Computed values

r²SCAN+rVV10 with HSE06 band edges run on molybdenite (molybdenum disulfide) (space group P63/mmc, No. 194), Be dopant on a Mo site (Be_{Mo}), dopant-favourable growth limit, (Δμ_Be, Δμ_Mo) = (-2.47, -2.97) eV with respect to the elements (remark: the defect may not keep this charge in a larger cell; not checked against measurements) finished: defect formation energy at the valence band maximum (q = +2) = 4.98 eV
r²SCAN with HSE06 band edges run on diamond-cubic germanium, Co interstitial (Co_{i}), optimal growth conditions for doping, Co at -0.25 eV on a chemical-potential scale where the pure element is 0 (remark: an unsure finite-size correction; a lower state may be missing; the defect may not keep this charge in a larger cell; not checked against measurements) finished: defect formation energy at the valence band maximum (q = +2) = 2.34 eV